compound, space group, case, method, remark, result
"hydroxylated MgO(111), with 13.1 bridging OH per nm²", -, "etch step *Mg + *OH + HCl(g) + H2O(g) → *Mg-Cl + H2O(g) + H2O(g) (HCl turning OH into H2O, with H2O as the proton's relay), 0.91 nm² cell", rev-vdW-DF2//r2SCAN+rVV10, not checked against measurements; a higher saddle may lie on the way; a lower path may exist; the saddle covers only a later part of the step; the saddle covers only part of the step; the saddle may be that of another motion, activation energy Ea of the reverse reaction from an intermediate 0.28 eV
Hf(CH3O)4 + Zn(C2H5)2 → Hf(C2H5)(CH3O)3 + Zn(C2H5)(CH3O) (gas-phase ligand exchange), -, -, PW6B95-D3(BJ)//ωB97X-D3(BJ), not checked against measurements, heat of reaction ΔH at 298 K 107.7 kJ mol⁻¹
NbAs, "I4_1md, #109", "self-supporting film (orientation (001), thickness 2.95 nm), 20 atomic layers, unlike faces with the top one Nb-terminated, with 8.3 N atoms/nm² adsorbed in an ordered layer on the top face, 300 K, current along the less conductive in-plane <100> axis", PBEsol + non-self-consistent spin-orbit coupling on rescaled r2SCAN geometries, not checked against measurements, G_ball/W 7.47 G₀/nm; Sharvin conductance per unit area 0.198 ×10¹⁵ S/m²; specific ballistic conductance (G/A) divided by its bulk value 4.27; CRTA conductivity divided by the bulk value at identical τ 3.77
"interfacial Ni in the Rh(111)/N-TaN(0001) coincidence interface (N-terminated TaN, WC structure type)", -, "one solute atom per 1.00 nm², matched at 16:13 surface cells, rotated by 13.9°, TaN strained by 1.5% and 1.5%", RPBE, "the same calculation in r2SCAN missed its lab check; an idealized interface, with no sites tried inside the TaN; the fracture surfaces are metastable", "solute-induced change in the work of separation per solute atom in the Rice-Wang model, solute on the Rh side after fracture (negative = embrittling) 0.30 eV"